* Ni2Pd4Cu3Sn3 (P3m1), at a pressure of 2 GPa: PBEsol density of states within about 0.4 eV of the Fermi energy 0.474 states/eV per atom
* HfCoGe (Pnma), -2.4% (001) biaxial strain: PBEsol (remark: doubtful: the average over energy may be far from the value at the Fermi level itself, and can even change the other way) density of states within about 0.4 eV of the Fermi energy 0.701 states/eV per atom
* HfZrSe2Te2 (P-3m1), biaxially strained by +1% in the (0001) plane, cell otherwise fixed: rev-vdW-DF2 density of states within about 0.4 eV of the Fermi energy 0.262 states/eV per atom, energy relative to the unstrained structure 1.813 meV per atom, mean in-plane stress σ∥ (positive = tensile) 1.038 GPa
* ordered Hf0.75Ti0.25Fe2 (R3m), +1.5% (10-10) biaxial strain: PBEsol (remark: doubtful) density of states within about 0.4 eV of the Fermi energy 0.939 states/eV per atom, spin polarisation of the electronic states near the Fermi level -11.23 %, maximum spin magnetic moment on a single atom 1.813 μB, energy relative to the unstrained structure 5.947 meV per atom, mean in-plane stress σ∥ (positive = tensile) 4.664 GPa
* NbMo3S4Se4 (P-6m2): r2SCAN+D3(BJ) density of states within about 0.4 eV of the Fermi energy 0.208 states/eV per atom
* V11Co (Immm): WC (remark: doubtful: the average over energy may be far from the value at the Fermi level itself, and can even change the other way) density of states within about 0.4 eV of the Fermi energy 1.298 states/eV per atom
* Cu12Zn3Sn (P4/mmm), at 4 GPa: PBEsol density of states within about 0.4 eV of the Fermi energy 0.281 states/eV per atom
* FeIr2Zn (P4/mmm): TPSS density of states within about 0.4 eV of the Fermi energy 0.811 states/eV per atom, maximum spin magnetic moment on a single atom 2.332 μB
* U2Ni3Al (P63/mmc), uniaxially strained by +1.6% along [11-20]: LDA density of states within about 0.4 eV of the Fermi energy 1.930 states/eV per atom, spin polarisation of the electronic states near the Fermi level 11.45 %, maximum spin magnetic moment on a single atom 0.559 μB
* PtSSe (P3m1), +3% (0001) biaxial strain: r2SCAN+rVV10 density of states within about 0.4 eV of the Fermi energy 0.185 states/eV per atom, energy relative to the unstrained structure 20.43 meV per atom, mean in-plane stress σ∥ (positive = tensile) 5.461 GPa
* PdCo2RhO6 (R3), R3 site ordering, fraction of unlike pairs = 75%: PBEsol density of states within about 0.4 eV of the Fermi energy 0.474 states/eV per atom, spin polarisation of the electronic states near the Fermi level 15.73 %, maximum spin magnetic moment on a single atom 0.378 μB, energy per atom referenced to the R3-ordered phase with 100% unlike pairs 0.175 meV per atom
* MnAl12 (Im-3): MS-PBEl density of states within about 0.4 eV of the Fermi energy 0.269 states/eV per atom